Calculated properties

Compound, System, Method, Remark, Result
free-standing (010) slab of polar orthorhombic (Pca21) ZrO2 with 6 cation layers, "polarization along c, H2O adsorbed on both sides, 4 per side per 27 Å² surface cell", r²SCAN+rVV10, not checked against measurements, "average metal–oxygen bond distance for surface O bonded to 4 cations 2.18 Å; ⟨q_Bader⟩ of surface O_4c -1.35 e; avg. M–OH bond length (surface OH, bound to 1 cation) 2.03 Å; average Bader charge of surface OH bonded to 1 cation -0.66 e; mean bond distance from surface OH to its 2 neighbouring cations 2.16 Å; avg. OH Bader charge (at the surface, bound to 2 cations) -0.68 e"
free-standing (010) slab of polar orthorhombic (Pca21) Hf0.5Zr0.5O2 with 6 cation layers, "alternating hafnium and zirconium planes, polar along c, oxygen atoms added in peroxide form, 2 for every 27 Å² of each face", r²SCAN+rVV10, not checked against measurements, average M–O_4c bond length at the higher-vacuum-level surface 2.18 Å; mean QTAIM charge of O coordinated by 4 cations at the surface with the higher vacuum level -1.34 e; mean bond length of peroxide O bound to 1 cation (at the face with the higher vacuum level) 1.97 Å; mean Bader charge of peroxide O bound to 1 cation (at the face with the higher vacuum level) -0.59 e; mean bond length of peroxide O bound to 2 cations (at the face with the higher vacuum level) 2.14 Å; mean Bader charge of peroxide O bound to 2 cations (at the face with the higher vacuum level) -0.65 e
free-standing (10-10) film of 4 cation layers cut from hexagonal (P-3m1) La2O3, "orientation referred to a 3.9 Å × 3.9 Å × 6.1 Å cell, 2×1 periodic cell, after adsorption of 2 H2O per 48 Å² on each face", r²SCAN+rVV10, not checked against measurements; sensitive to the arrangement of H, average M–O_4c bond length at the higher-vacuum-level surface 2.39 Å; mean QTAIM charge of O coordinated by 4 cations at the surface with the higher vacuum level -1.36 e; average M–O_5c bond length at the higher-vacuum-level surface 2.58 Å; mean QTAIM charge of O coordinated by 5 cations at the surface with the higher vacuum level -1.39 e; average bond length of OH bonded to 2 cations on the surface with the higher vacuum level 2.46 Å; mean q_Bader of OH bound to 2 cations (face with higher E_vac) -0.76 e
"free-standing (101)-oriented film of polar orthorhombic HfO2 (Pmn21, 6 cation layers thick)", "a × b × c = 3.4 × 5.1 × 3.8 Å for indexing, each face covered with 2 H2O per 26 Å² surface cell, faces identified by the polarization of the as-cut slab", r²SCAN+rVV10, "not checked against measurements; the film left that phase as it relaxed, and what it became depends on the search", "mean d(M–O_4c) at the P⁺ surface 2.16 Å; mean QTAIM charge of O with 4 nearest-neighbour cations at the polarisation's positive face -1.34 e; ⟨d(M–OH)⟩ for OH bound to 1 cation on the P+ face 1.99 Å; mean Bader charge on OH bonded to 1 cation at the positive polar face -0.66 e; avg. OH–cation bond length (CN 2, positive polar face) 2.13 Å; mean net charge from Bader analysis of OH with 2 cation neighbours on the polarisation's positive face -0.67 e"